DFT results

With r²SCAN, we obtain for Zn9Mn3Y in #12 (remark: not the ground state) a magnetic moment per atom of 0.9 μ_B/atom.
With GGA-PBEsol, we obtain for Pu in #176 (remark: doubtful) a magnetic moment per atom of 2.1 μ_B/atom.
Calculations on GaZnCo2Pt2Hf2 in #115 (+0.75% uniaxial strain along [110]) with TM yield a magnetic moment per atom of 0.4 μ_B/atom.
With HSE, we obtain for FeKSe2 in #15 (+0.75% biaxial strain in the (001) plane) a magnetic moment per atom of 0.0 μ_B/atom.